DFT results

r2SCAN+rVV10 predicts that the band of the Si-H stretch of SiH bonded to three Si (2 modes per cell) at the reacting site before the step SiH2Cl2(g) → SiH2Cl* + Cl* (at two bonded surface atoms (bare Ge and bare Ge)) on (110)-oriented silicon with hydrogen surface termination outside the reaction site (1.3 nm² per periodic cell) has an intensity-weighted centroid of the harmonic frequencies of 2141 cm-1, an anharmonic frequency (Morse estimate) of 2061 cm-1 and a harmonic vibrational frequency upon H-to-D isotopic substitution of 1540 cm-1.